{"compound": "W5N6", "space_group": "#193", "method": "r2SCAN", "root-mean-square displacement of tungsten along the c axis at 298 K [Å]": 0.037, "W RMS displacement ⊥ c at 298 K [Å]": 0.040, "root-mean-square displacement of nitrogen along the c axis at 298 K [Å]": 0.053, "N RMS displacement ⊥ c at 298 K [Å]": 0.054}
{"compound": "BaGa2Te2S2", "space_group": "Cccm", "method": "r2SCAN and r2SCAN+rVV10", "static k value": 10.6}